NbMo₂S₂Se₄ in Cm
functional: HSE12s
N(E) within ~0.2 eV of EF: 0.320 states/eV per atom

Ca₂Ag₆Zn in P3̄m1
functional: HSE06
remark: doubtful
N(E) within ~0.2 eV of EF: 0.196 states/eV per atom

Ta7Mo in R-3m, (11-20) surface, 6.9 Å film
functional: HSE06
N(E) within ~0.2 eV of EF: 0.977 states/eV per atom

Pt₅Al in P4/mmm, (1 0 1) face, d_slab = 10.8 Å
functional: r2SCAN
N(E) within ~0.2 eV of EF: 0.863 states/eV per atom

RhAu₄ in I4/m, (1 1 0) face, d_slab = 13.5 Å
functional: PBEsol
N(E) within ~0.2 eV of EF: 0.902 states/eV per atom

MoNi₂Zn in P4/mmm
functional: HSE06
N(E) within ~0.2 eV of EF: 0.497 states/eV per atom
average Fermi velocity: 4.916 10⁵ m/s

Nb5In2 in C2/m, (100) surface, 14.9 Å film
functional: PBEsol
N(E) within ~0.2 eV of EF: 0.805 states/eV per atom

NbFeNiGa in I4̄m2, (1 0 0) face, d_slab = 5.8 Å
functional: r²SCAN+rVV10
N(E) within ~0.2 eV of EF: 0.960 states/eV per atom